DFT results

r2SCAN+rVV10 run on tetragonal MoO3 (P4/nmm) finished: formation energy from the elements = -2.05 eV/atom [expt.: MoO3 (orthorhombic, Pnma): formation enthalpy -745 kJ/mol (298 K)]